DFT results

With DFT-PBE, we obtain for In2ScAlN4 [P3m1] an elastic modulus C13 of 96.24 GPa, an elastic modulus C33 of 219.5 GPa and an elastic modulus C44 of 50.85 GPa.